Computed values

1. InRh5Sc4 [#123], (101) face, slab thickness = 12.6 Å: PBEsol surface energy γ 2.25 J/m2
2. Ir3Pt [P4/mmm], (110) surface, 3.8 Å film: PET-MAD-S 1.6 (machine-learned potential) surface energy γ 2.74 J/m2
3. Br6Tl2Zr [#12], (110) face, slab thickness = 11.9 Å: TM (remark: doubtful: it includes the strain energy of another functional's geometry) surface energy γ 0.07 J/m2
4. CaAl2Te4 [P4/nbm], (100) surface, 8.0 Å film: PBEsol surface energy γ 0.20 J/m2
5. CaPb [P4/mmm], (110) surface, 10.1 Å film: r2SCAN+SOC (remark: doubtful: it includes the strain energy of another functional's geometry) surface energy γ 0.48 J/m2
6. TiCoAl [Cmcm], (001) surface, 4.0 Å film: mBEEF (remark: doubtful: it includes the strain energy of another functional's geometry) surface energy γ 2.12 J/m2
7. GeHfTa [#129], (001) face, slab thickness = 7.4 Å: r2SCAN+SOC surface energy γ 2.24 J/m2
8. GdS2 [#14], (001) face, slab thickness = 3.9 Å: PBEsol+SOC surface energy γ 0.58 J/m2
9. CoNi2Sn4 [C2/m], (110) surface, 11.3 Å film: HSE03 (remark: doubtful: it includes the strain energy of another functional's geometry) surface energy γ 1.25 J/m2
10. CrNi4 [#87], (001) face, slab thickness = 6.9 Å: LDA (remark: doubtful: it includes the strain energy of another functional's geometry) surface energy γ 3.40 J/m2
11. Ag3AuLa3 [#44], (100) face, slab thickness = 5.6 Å: optPBE-vdW (remark: doubtful: it includes the strain energy of another functional's geometry) surface energy γ 0.92 J/m2
12. AsIn2Sb [#26], (110) face, slab thickness = 11.6 Å: PET-OMAD-S+D3(BJ) (machine-learned potential) surface energy γ 0.63 J/m2
13. N5TiZr4 [#87], (110) face, slab thickness = 10.0 Å: r2SCAN+SOC (remark: doubtful: it includes the strain energy of another functional's geometry) surface energy γ 2.33 J/m2
14. Ba2IrPdIn4 [Amm2], (010) surface, 9.0 Å film: PET-MAD-S 1.6 (machine-learned potential) surface energy γ 0.88 J/m2
15. HfScSn [#129], (100) face, slab thickness = 10.5 Å: r2SCAN+SOC (remark: doubtful: it includes the strain energy of another functional's geometry) surface energy γ 1.67 J/m2
16. O4TiV [#51], (110) face, slab thickness = 4.0 Å: HSE06 (remark: doubtful: it includes the strain energy of another functional's geometry) surface energy γ 1.46 J/m2
17. K3Na2I5 [Immm], (010) surface, 3.4 Å film: SevenNet-l3i5 (machine-learned potential) surface energy γ 0.08 J/m2
18. Hf5NbRu6 [#71], (001) face, slab thickness = 6.8 Å: BEEF-vdW (remark: doubtful: it includes the strain energy of another functional's geometry) surface energy γ 2.30 J/m2
19. Cu3P2Y [#164], (11-20) face, slab thickness = 3.9 Å: LDA (remark: doubtful: it includes the strain energy of another functional's geometry) surface energy γ 1.28 J/m2
20. AlCo2Ti2 [#127], (100) face, slab thickness = 6.8 Å: PBEsol surface energy γ 2.46 J/m2
21. CdNa2STe [#156], (11-20) face, slab thickness = 9.1 Å: MS-PBEl (remark: doubtful: it includes the strain energy of another functional's geometry) surface energy γ 0.27 J/m2
22. Al2CuNi [#225], (110) face, slab thickness = 8.2 Å: LDA (remark: doubtful: it includes the strain energy of another functional's geometry) surface energy γ 1.60 J/m2
23. Co4Ni3Ru [#25], (110) face, slab thickness = 8.1 Å: PBEsol surface energy γ 2.50 J/m2
24. Hf5Ru6Ta [#71], (001) face, slab thickness = 13.6 Å: PET-MAD-S 1.6 (machine-learned potential) surface energy γ 2.33 J/m2